## Sc$_{3}$Pt$_{2}$ (P4/mbm)
r2SCAN+rVV10 results
mean atomic volume: 19.4 Å3/atom

## Mg$_{2}$MnF$_{6}$ (P4$_{2}$/mnm)
r2SCAN+U+rVV10 results
remark: the magnetic order is undecided
magnetic moment per atom: 0.56 μ_B/atom

## BaCr$_{2}$O$_{4}$ (Pmmn)
r2SCAN+U results
Λ$_{50}$ (r2SCAN+U phonon BTE, 300 K): 25.3 nm
four-phonon contribution to the total scattering rate of heat-carrying phonons at 300 K (BTE, r2SCAN+U): 3.4 %

## BaSrPb2O6 (Pmc21)
r²SCAN results
shear modulus of elasticity: 56 GPa
Young's modulus: 146 GPa

## InGaN$_{2}$ (I-42d)
AMSET without the carriers' screening of phonons (r2SCAN's bands fitted to HSE06's, with spin-orbit coupling) results
p-type carrier mobility at 900 K computed with AMSET: 8 cm² V⁻¹ s⁻¹
maximum p-type power factor at 900 K from AMSET: 28.1 μW/(cm K²)
AMSET thermopower at 900 K for 10¹⁹ cm⁻³ hole doping: 551 μV K⁻¹
p-type zT_max at 900 K for an assumed κ$_{lat}$: 1.22
AMSET hole mobility along the second-best axis at 900 K: 7 cm² V⁻¹ s⁻¹
1/τ$_{POP}$ (holes, pure crystal, 900 K): 210.7 per ps

## NbSi (Pnma), (110) surface
r²SCAN results
surface formation energy: 1.67 J m-2

## Y$_{3}$N$_{2}$ (R-3m)
r²SCAN results
D$_{calc}$: 5.29 g cm⁻³
decomposition energy (negative if stable): 31 meV/atom
cohesive energy per atom: 5.92 eV per atom
electronic DOS g(E$_{F}$): 0.40 per eV per atom

## PaCu$_{4}$Al$_{2}$ (I4/mmm)
r²SCAN results
D$_{calc}$: 8.69 g cm⁻³
decomposition energy (negative if stable): 22 meV/atom
cohesive energy per atom: 4.40 eV per atom
electronic DOS g(E$_{F}$): 0.51 per eV per atom

## Bi$_{2}$GeO$_{5}$ (Cmc2$_{1}$)
G0W0 from r2SCAN, with spin-orbit coupling where it matters, at 300 K results
G0W0 hole density-of-states effective mass: 2.54 m_0

## SrVTeO6 (P312, trigonal)
r²SCAN results
formation energy per atom: -2.23 eV per atom

## BaWN$_{3}$ (P2$_{1}$/c)
r²SCAN results
electronic part of the relative permittivity at the r²SCAN level: 7.25

## rhombohedral MoS$_{2}$ (0001) surface
r2SCAN+rVV10 results
surface formation energy: 0.19 J m-2

## ilmenite-type TiSnO$_{3}$ (0001) surface
r2SCAN+rVV10 results
VBM depth below vacuum: 4.92 eV

## ScPtZn (Cmcm)
r2SCAN, with independent particles results
extinction coefficient κ of the film at a wavelength of 193 nm: 2.29
n (film, λ = 193 nm): 1.38
film thickness required to reach an optical density of 3 at 193 nm: 48 nm

## Sr4Cu3Mn2O4Se4 (Ibam)
PBEsol+DMFT at 600 K, paramagnetic, with an assumed rate for phonons results
electrical resistivity at 600 K from dynamical mean-field theory: 1763 μΩ cm

## Zr4WN4 (I4/m), (310) surface
r²SCAN results
surface formation energy: 1.70 J m-2